Computed values

GGA-PBEsol predicts that interstitial Fe in cubic BAs (space group F-43m) (charge +1, 3 unpaired electrons) (remark: its small supercell probably lowers the symmetry; rough, as its electronic state depends on the k-points) has a d(Fe–B) to the closest B atom of 2.10 angstrom, a 2nd to 3rd shortest Fe–B interatomic distance of 2.10 angstrom, an interatomic distance r(Fe–B) to the 4th closest B atom of 2.12 angstrom, a d(Fe–As) to the closest As atom of 2.43 angstrom, a 2nd to 3rd shortest Fe–As interatomic distance of 2.48 angstrom and a 4th to 5th shortest Fe–As interatomic distance of 2.48 angstrom.